Within a mean-field microkinetic model on rev-vdW-DF2 (worse than guessing on published processes), thermal atomic layer deposition of NiSi on the Ni/Si-terminated NiSi(010) surface (axes b < a < c) using Ni(CH2CHCH2)2 followed by SiH4 (doses: 10 Pa for 2 s then 100 Pa for 10 s, with 5 s purges) (remark: this model missed its lab check; growth from the precursor alone may be false; the precursor already loosens a ligand as it lands; the model has no sink for the precursor's carbon, so any that stays limits growth; saturation is unsure, as dense layers rebuild the surface; by-products leave only because the model's crowding weakens their binding; unlimited, CVD-like growth from an endless supply of gas, off the film's composition, with solid C favoured) is found to have a net number of Ni atoms deposited per unit area per cycle at 300 °C of 140 atoms/nm², a net number of Si atoms deposited per unit area per cycle at 300 °C of 270 atoms/nm², a net number of Ni atoms deposited per unit area per cycle at 400 °C of 12000 atoms/nm² and a net number of Si atoms deposited per unit area per cycle at 400 °C of 24000 atoms/nm².